Cd2MgO6W (space group P2_1/c) | r2SCAN shifted to the HSE06 gap | direct-transition absorption onset at α = 1 × 10⁴ cm⁻¹: 4.36 eV | calculated absorption onset energy minus bandgap: 0.32 eV | direct-transition absorption onset at α = 10 × 10⁴ cm⁻¹: 4.51 eV | direct absorption coefficient at 589 nm: 0.00 per μm | photovoltaic efficiency limit of a 0.5 μm film from direct optical transitions: 0.0 %
BrO2SrTl (space group P2_1/m) | r2SCAN+rVV10 shifted to the HSE06 gap | direct-transition absorption onset at α = 1 × 10⁴ cm⁻¹: 3.70 eV | calculated absorption onset energy minus bandgap: 0.52 eV | direct-transition absorption onset at α = 10 × 10⁴ cm⁻¹: 4.15 eV | direct absorption coefficient at 589 nm: 0.00 per μm | photovoltaic efficiency limit of a 0.5 μm film from direct optical transitions: 0.5 %
BiCsLi6O6 (space group R-3m) | r2SCAN shifted to the HSE06 gap | direct-transition absorption onset at α = 1 × 10⁴ cm⁻¹: 3.66 eV | calculated absorption onset energy minus bandgap: 0.43 eV | direct-transition absorption onset at α = 10 × 10⁴ cm⁻¹: 4.15 eV | direct absorption coefficient at 589 nm: 0.00 per μm | photovoltaic efficiency limit of a 0.5 μm film from direct optical transitions: 0.6 %
F6Ni2Pb (space group P-31m) | r2SCAN+U shifted to the HSE06 gap | direct-transition absorption onset at α = 1 × 10⁴ cm⁻¹: 5.78 eV | calculated absorption onset energy minus bandgap: 0.12 eV | direct-transition absorption onset at α = 10 × 10⁴ cm⁻¹: 6.04 eV | direct absorption coefficient at 589 nm: 0.00 per μm | photovoltaic efficiency limit of a 0.5 μm film from direct optical transitions: 0.0 %
Al2Br8GaRb (space group R-3) | r2SCAN+rVV10 shifted to the HSE06 gap | direct-transition absorption onset at α = 1 × 10⁴ cm⁻¹: 4.77 eV | calculated absorption onset energy minus bandgap: 0.15 eV | direct-transition absorption onset at α = 10 × 10⁴ cm⁻¹: 4.98 eV | direct absorption coefficient at 589 nm: 0.00 per μm | photovoltaic efficiency limit of a 0.5 μm film from direct optical transitions: 0.0 %
Ca2O5SnZn (space group Cmc2_1) | r2SCAN shifted to the HSE06 gap | direct-transition absorption onset at α = 1 × 10⁴ cm⁻¹: 3.86 eV | calculated absorption onset energy minus bandgap: 0.14 eV | direct-transition absorption onset at α = 10 × 10⁴ cm⁻¹: 5.28 eV | direct absorption coefficient at 589 nm: 0.00 per μm | photovoltaic efficiency limit of a 0.5 μm film from direct optical transitions: 0.3 %
NaPF6·H2O (space group Pnna) | r2SCAN shifted to the HSE06 gap | direct-transition absorption onset at α = 1 × 10⁴ cm⁻¹: 8.91 eV | calculated absorption onset energy minus bandgap: 0.23 eV | direct-transition absorption onset at α = 10 × 10⁴ cm⁻¹: 10.77 eV | direct absorption coefficient at 589 nm: 0.00 per μm | photovoltaic efficiency limit of a 0.5 μm film from direct optical transitions: 0.0 %
NaGd2F7 (space group R-3m) | r2SCAN shifted to the HSE06 gap | direct-transition absorption onset at α = 1 × 10⁴ cm⁻¹: 9.06 eV | calculated absorption onset energy minus bandgap: 0.16 eV | direct-transition absorption onset at α = 10 × 10⁴ cm⁻¹: 9.74 eV | direct absorption coefficient at 589 nm: 0.00 per μm | photovoltaic efficiency limit of a 0.5 μm film from direct optical transitions: 0.0 %
F6InNaSr (space group P-31c) | r2SCAN shifted to the HSE06 gap | direct-transition absorption onset at α = 1 × 10⁴ cm⁻¹: 7.92 eV | calculated absorption onset energy minus bandgap: 0.14 eV | direct-transition absorption onset at α = 10 × 10⁴ cm⁻¹: 8.36 eV | direct absorption coefficient at 589 nm: 0.00 per μm | photovoltaic efficiency limit of a 0.5 μm film from direct optical transitions: 0.0 %
uranyl selenite (space group P2_1/m) | r2SCAN+rVV10 shifted to the HSE06 gap | direct-transition absorption onset at α = 1 × 10⁴ cm⁻¹: 4.34 eV | calculated absorption onset energy minus bandgap: 0.21 eV | direct-transition absorption onset at α = 10 × 10⁴ cm⁻¹: 4.56 eV | direct absorption coefficient at 589 nm: 0.00 per μm | photovoltaic efficiency limit of a 0.5 μm film from direct optical transitions: 0.0 %
F11Ni6O (space group Amm2) | r2SCAN+U shifted to the HSE06 gap | direct-transition absorption onset at α = 1 × 10⁴ cm⁻¹: 2.87 eV | calculated absorption onset energy minus bandgap: 0.31 eV | direct-transition absorption onset at α = 10 × 10⁴ cm⁻¹: 3.52 eV | direct absorption coefficient at 589 nm: 0.00 per μm | photovoltaic efficiency limit of a 0.5 μm film from direct optical transitions: 5.0 %
TlCrPa2O8 (space group Cmmm) | r2SCAN shifted to the HSE06 gap | direct-transition absorption onset at α = 1 × 10⁴ cm⁻¹: 3.48 eV | calculated absorption onset energy minus bandgap: 0.48 eV | direct-transition absorption onset at α = 10 × 10⁴ cm⁻¹: 4.84 eV | direct absorption coefficient at 589 nm: 0.00 per μm | photovoltaic efficiency limit of a 0.5 μm film from direct optical transitions: 1.4 %